DFT results

We ran r2SCAN+rVV10 on a-Ge15As9Te26Se50 (at.%) (remark: a learned potential made the glass) and found that its ρ is 4.666 g/cc, its Young's modulus E is 16.0 GPa, its mean coordination number is 2.42, its average nearest-neighbor bond length is 2.485 Å and its formation energy E_f is -0.0605 eV per atom.
When amorphous Si64Al22B14 oxynitride with 5% N is calculated with r2SCAN+rVV10 (remark: a learned potential made the glass), the ρ is 2.282 g/cc, the Young's modulus E is 69.6 GPa, the mean cation coordination number is 3.86, the average nearest-neighbor bond length is 1.631 Å and the formation energy E_f is -2.82 eV per atom.
When a-(SiO2)0.681(ZnO)0.255(P2O5)0.064 is calculated with r2SCAN with HSE06's shift (remark: a learned potential made the glass), the calculated optical band gap (Tauc) is 5.22 eV and the index of refraction at 633 nm is 1.537.
We ran DFT-r2SCAN on a-Si0.64Al0.28Ba0.08O0.985N0.53 (remark: a learned potential made the glass) and found that its total dielectric constant (electronic + ionic) is 7.61.
We ran r2SCAN+rVV10 on a-(Al2O3)0.64(B2O3)0.36 (remark: a learned potential made the glass) and found that its ρ is 2.779 g/cc, its Young's modulus E is 118 GPa, its mean cation coordination number is 4.11, its average nearest-neighbor bond length is 1.699 Å and its formation energy E_f is -2.96 eV per atom.
When a-Ge23Si7Se70 (at.%) is calculated with a learned potential, the ρ is 3.686 g/cc, the atomic number density is 30.02 atoms/nm³ and the mean coordination number is 2.604.
When a-(Nb2O5)0.465(Ga2O3)0.289(TiO2)0.246 is calculated with r2SCAN with HSE06's shift (remark: a learned potential made the glass), the calculated optical band gap (Tauc) is 4.27 eV and the index of refraction at 633 nm is 2.100.
We ran r2SCAN+rVV10 on a-(HfO2)0.907(Sc2O3)0.093 (remark: a learned potential made the glass) and found that its ρ is 8.608 g/cc, its Young's modulus E is 145 GPa, its mean cation coordination number is 6.38, its average nearest-neighbor bond length is 2.105 Å and its formation energy E_f is -3.75 eV per atom.